Calculated properties

Crystal & Symmetry & Theory & Electronic band gap at the r2SCAN+SOC level [eV] \\
\hline
Na4SrBr6 & Cmcm & r2SCAN+SOC & 4.87 \\